Computed values

Q: What does DFT (r2SCAN) give for TiP2 in Pnma, No. 62?
A: The ρ_calc is 4.28 g/cm3, the cohesive energy per atom is 4.70 eV/atom and the density of states at the Fermi energy is 0.20 per eV per atom.
Experiment gives TiP2 (phase not stated) a density of 4.272 g/cm³ (X-ray).

Task: estimate the r2SCAN, for the best-conducting or the mean polarisation result for Pd3Zn5 in P4/mmm, No. 123.
Answer: lowest plasmon energy (best-conducting or mean polarization) 12.33 eV

Q: What does DFT (r2SCAN) give for AgSbTe in C2/m, No. 12?
A: The average volume per atom is 29.6 Å3/atom.

Task: estimate the DFT (r2SCAN) result for the (311) surface of BaAu3Cd2 in Cmcm, No. 63.
Answer: electron work function 3.40 eV

Task: estimate the DFT (r2SCAN) result for K2ZnGeTe4 in I-42m, No. 121.
Answer: average volume per atom 32.5 Å3/atom

Q: What does Boltzmann equation in r2SCAN, with Sr's mass set to 24 give for SrAgO2 in C2/m (temperature: 300, grain: 20, mass of: Sr, mass: 24.0)?
A: The mean LTC at 300 K and 20 nm grain size from BTE calculations with the r2SCAN meta-GGA after changing one element's atomic mass is 3.87 W/m·K.

Q: What does DFT (r2SCAN) give for SrMn3Al9 in C2/m, No. 12?
A: The hyperbolic bandwidth is 0.00 eV, the chroma C* is 2, the CIELAB L* is 80.7, the CIE a* is -1, the b* (yellowness/blueness) is 2 and the lowest plasma energy Ep over electric-field directions is 2.50 eV.

Task: estimate the DFT (r2SCAN) result for CaLu2O4 in Pnma.
Answer: maximum M2 (longitudinal acoustic mode) 1.17 10⁻¹⁵ s³/kg, highest value of the Brillouin figure n⁷p²/(ρv) 40.3 10⁻⁹ m² s/kg, mean refractive index change per unit pressure 2.91 10⁻³ per GPa and maximum stress-optic constant C 1.96 per TPa

Task: estimate the hybrid DFT (HSE06) result for CdZn2O3 in Cc, No. 9.
Answer: calculated direct band gap 1.73 eV, ρ_calc 6.09 g/cm3 and signed distance to the hull of all other phases (positive above) 31 meV/atom

Q: What does DFT (r2SCAN) give for Sr2Ir2Zn in Immm, No. 71 (remark: the magnetic order is undecided)?
A: The maximum magnetic moment on an individual atom is 0.40 Bohr magnetons, the magnetization is 0.07 T, the absolute value of the spin polarization at EF is 2 % and the E(lowest non-FM order) − E(FM) is 1 meV per magnetic atom.

Task: estimate the r2SCAN+DMFT at 600 K with no U on the anions, paramagnetic, at long wavelengths result for Ba2MnO4 in I4/mmm.
Answer: DMFT refractive index n in the long-wavelength limit 2.41

Q: What does DFT (r2SCAN) give for Sc2ZrO5 in Pnma, No. 62?
A: The ρ_calc is 5.18 g/cm3, the signed distance to the hull of all other phases (positive above) is 132 meV/atom and the cohesive energy per atom is 7.18 eV/atom.

Task: estimate the r2SCAN+rVV10 result for AsS2 in C2/m, No. 12.
Answer: formation energy -0.08 eV/atom

Task: estimate the DFT (r2SCAN) result for the (001) surface of Ba3In3N5 in C2/c, No. 15.
Answer: specific surface energy 0.69 J m⁻²

Q: What does hybrid DFT (HSE06) give for Li2HgO2 in I4/mmm, No. 139?
A: The average volume per atom is 11.7 Å3/atom.

Task: estimate the DFT (r2SCAN) result for HgCrTeO6 in C2/c.
Answer: formation energy -1.28 eV/atom